Calculated properties

## MgHfVN3 (P21/m, no. 11)
r2SCAN meta-GGA results
maximum atomic magnetic moment μ_max: 1.20 Bohr magnetons
μ_0M_s: 0.00 T
absolute spin polarisation at the Fermi level: 0.00 %
energy of the lowest non-ferromagnetic order relative to the ferromagnetic state: -96 meV per magnetic atom

## VMn3C (P4/mmm)
r2SCAN meta-GGA results
maximum atomic magnetic moment μ_max: 3.79 Bohr magnetons
μ_0M_s: 0.00 T
absolute spin polarisation at the Fermi level: 0.00 %
energy of the lowest non-ferromagnetic order relative to the ferromagnetic state: -119 meV per magnetic atom

## MgV3Si2O8 (R-3m, no. 166)
r²SCAN+U results
maximum atomic magnetic moment μ_max: 2.14 Bohr magnetons
μ_0M_s: 0.00 T
energy of the lowest non-ferromagnetic order relative to the ferromagnetic state: -288 meV per magnetic atom

## Y3NiO6 (P21/c, no. 14)
r²SCAN+U results
maximum atomic magnetic moment μ_max: 1.00 Bohr magnetons
μ_0M_s: 0.00 T
energy of the lowest non-ferromagnetic order relative to the ferromagnetic state: -6 meV per magnetic atom

## Mn2Pt (Cmmm, no. 65)
r2SCAN meta-GGA results
maximum atomic magnetic moment μ_max: 3.93 Bohr magnetons
μ_0M_s: 0.00 T
absolute spin polarisation at the Fermi level: 0.00 %
energy of the lowest non-ferromagnetic order relative to the ferromagnetic state: -179 meV per magnetic atom

## NbOF (R-3, no. 148)
r2SCAN meta-GGA results
maximum atomic magnetic moment μ_max: 0.11 Bohr magnetons
μ_0M_s: 0.10 T
absolute spin polarisation at the Fermi level: 4 %
energy of the lowest non-ferromagnetic order relative to the ferromagnetic state: 8 meV per magnetic atom

## Sc2VFe3 (P63/mmc, no. 194)
r2SCAN meta-GGA results
maximum atomic magnetic moment μ_max: 2.41 Bohr magnetons
μ_0M_s: 0.33 T
absolute spin polarisation at the Fermi level: 22 %

## SrTaSO7 (P-1, no. 2)
r2SCAN meta-GGA results
remark: the magnetic order is undecided
maximum atomic magnetic moment μ_max: 0.56 Bohr magnetons
μ_0M_s: 0.04 T
energy of the lowest non-ferromagnetic order relative to the ferromagnetic state: 0.0 meV per magnetic atom

## LaNi8 (R-3m)
r2SCAN meta-GGA results
maximum atomic magnetic moment μ_max: 1.04 Bohr magnetons
μ_0M_s: 0.41 T
absolute spin polarisation at the Fermi level: 70 %
energy of the lowest non-ferromagnetic order relative to the ferromagnetic state: 51 meV per magnetic atom

## Mg3MnCoNi (F-43m, no. 216)
r2SCAN meta-GGA results
maximum atomic magnetic moment μ_max: 3.36 Bohr magnetons
μ_0M_s: 0.00 T
absolute spin polarisation at the Fermi level: 0.00 %
energy of the lowest non-ferromagnetic order relative to the ferromagnetic state: -13 meV per magnetic atom

## Ti3S4F (P1, no. 1)
r²SCAN+rVV10 results
maximum atomic magnetic moment μ_max: 0.67 Bohr magnetons
μ_0M_s: 0.01 T
absolute spin polarisation at the Fermi level: 12 %

## La7Ti4OsO21 (P3c1)
r²SCAN+U results
maximum atomic magnetic moment μ_max: 1.27 Bohr magnetons
μ_0M_s: 0.00 T
energy of the lowest non-ferromagnetic order relative to the ferromagnetic state: -18 meV per magnetic atom

## Mn2MoO6 (P-1)
r²SCAN+U results
maximum atomic magnetic moment μ_max: 4.09 Bohr magnetons
μ_0M_s: 0.00 T
energy of the lowest non-ferromagnetic order relative to the ferromagnetic state: -2 meV per magnetic atom

## Ir4O (Pm-3m, no. 221)
r2SCAN meta-GGA results
maximum atomic magnetic moment μ_max: 0.52 Bohr magnetons
μ_0M_s: 0.43 T
absolute spin polarisation at the Fermi level: 11 %
energy of the lowest non-ferromagnetic order relative to the ferromagnetic state: 19 meV per magnetic atom

## Ti4MnCo3 (Im-3m)
r2SCAN meta-GGA results
maximum atomic magnetic moment μ_max: 1.27 Bohr magnetons
μ_0M_s: 0.22 T
absolute spin polarisation at the Fermi level: 62 %
energy of the lowest non-ferromagnetic order relative to the ferromagnetic state: 40 meV per magnetic atom

## FeAl3O6 (P-6m2, no. 187)
r²SCAN+rVV10 results
maximum atomic magnetic moment μ_max: 3.40 Bohr magnetons
μ_0M_s: 0.00 T
energy of the lowest non-ferromagnetic order relative to the ferromagnetic state: -504 meV per magnetic atom

## ThCr2Si2-type BaCo2As2
r2SCAN meta-GGA results
maximum atomic magnetic moment μ_max: 1.12 Bohr magnetons
μ_0M_s: 0.00 T
absolute spin polarisation at the Fermi level: 0.00 %
energy of the lowest non-ferromagnetic order relative to the ferromagnetic state: -8 meV per magnetic atom

## K2ReCl2F4 (I4/mmm, no. 139)
r2SCAN meta-GGA results
remark: the magnetic order is undecided
maximum atomic magnetic moment μ_max: 1.43 Bohr magnetons
μ_0M_s: 0.00 T
energy of the lowest non-ferromagnetic order relative to the ferromagnetic state: 0.0 meV per magnetic atom

## Cu2MoO6 (P42/mnm, no. 136)
r2SCAN meta-GGA results
maximum atomic magnetic moment μ_max: 0.93 Bohr magnetons
μ_0M_s: 0.00 T
energy of the lowest non-ferromagnetic order relative to the ferromagnetic state: -107 meV per magnetic atom

## YVCo3 (P4/nmm, no. 129)
r2SCAN meta-GGA results
maximum atomic magnetic moment μ_max: 1.81 Bohr magnetons
μ_0M_s: 0.71 T
absolute spin polarisation at the Fermi level: 13 %
energy of the lowest non-ferromagnetic order relative to the ferromagnetic state: 5 meV per magnetic atom

## MoTcBr7 (P-1, no. 2)
r²SCAN+rVV10 results
maximum atomic magnetic moment μ_max: 2.09 Bohr magnetons
μ_0M_s: 0.00 T
energy of the lowest non-ferromagnetic order relative to the ferromagnetic state: -25 meV per magnetic atom

## PuCmFe4 (F-43m, no. 216)
r2SCAN meta-GGA results
maximum atomic magnetic moment μ_max: 7.23 Bohr magnetons
μ_0M_s: 0.49 T
absolute spin polarisation at the Fermi level: 77 %
energy of the lowest non-ferromagnetic order relative to the ferromagnetic state: -265 meV per magnetic atom

## Ti4CoIr (P4/mmm, no. 123)
r2SCAN meta-GGA results
remark: the magnetic order is undecided
maximum atomic magnetic moment μ_max: 1.25 Bohr magnetons
μ_0M_s: 0.00 T
absolute spin polarisation at the Fermi level: 0.00 %
energy of the lowest non-ferromagnetic order relative to the ferromagnetic state: 0.0 meV per magnetic atom

## V2AlAs3 (P3m1, no. 156)
r²SCAN+rVV10 results
maximum atomic magnetic moment μ_max: 2.18 Bohr magnetons
μ_0M_s: 0.00 T
absolute spin polarisation at the Fermi level: 0.00 %
energy of the lowest non-ferromagnetic order relative to the ferromagnetic state: -57.7 meV per magnetic atom

## V3CS2 (P63/mmc, no. 194)
r2SCAN meta-GGA results
maximum atomic magnetic moment μ_max: 1.57 Bohr magnetons
μ_0M_s: 0.00 T
absolute spin polarisation at the Fermi level: 0.00 %
energy of the lowest non-ferromagnetic order relative to the ferromagnetic state: -73 meV per magnetic atom

## CrTiF8 (P21/c, no. 14)
r²SCAN+U+rVV10 results
remark: the magnetic order is undecided
maximum atomic magnetic moment μ_max: 1.55 Bohr magnetons
μ_0M_s: 0.19 T
energy of the lowest non-ferromagnetic order relative to the ferromagnetic state: 0.0 meV per magnetic atom

## LiLa2V3O6(CO3)2 (P-1, no. 2)
r2SCAN meta-GGA results
remark: the magnetic order is undecided
maximum atomic magnetic moment μ_max: 1.38 Bohr magnetons
μ_0M_s: 0.10 T
energy of the lowest non-ferromagnetic order relative to the ferromagnetic state: -79 meV per magnetic atom

## Ca3Ru (R-3m, no. 166)
r2SCAN meta-GGA results
remark: the magnetic order is undecided
maximum atomic magnetic moment μ_max: 0.05 Bohr magnetons
μ_0M_s: 0.00 T
absolute spin polarisation at the Fermi level: 2 %

## LiSr3RuO6 (R-3c, no. 167)
r2SCAN meta-GGA results
maximum atomic magnetic moment μ_max: 1.57 Bohr magnetons
μ_0M_s: 0.00 T
energy of the lowest non-ferromagnetic order relative to the ferromagnetic state: -28 meV per magnetic atom

## Co2Pd16Ge9 (Amm2, no. 38)
r2SCAN meta-GGA results
remark: the magnetic order is undecided
maximum atomic magnetic moment μ_max: 1.98 Bohr magnetons
μ_0M_s: 0.11 T
absolute spin polarisation at the Fermi level: 5 %
energy of the lowest non-ferromagnetic order relative to the ferromagnetic state: -6 meV per magnetic atom

## ZrRuF8 (C2/c, no. 15)
r²SCAN+rVV10 results
maximum atomic magnetic moment μ_max: 1.05 Bohr magnetons
μ_0M_s: 0.00 T
energy of the lowest non-ferromagnetic order relative to the ferromagnetic state: -1 meV per magnetic atom

## WSeF2 (C2/c, no. 15)
r²SCAN+U+rVV10 results
maximum atomic magnetic moment μ_max: 1.40 Bohr magnetons
μ_0M_s: 0.00 T
energy of the lowest non-ferromagnetic order relative to the ferromagnetic state: -66 meV per magnetic atom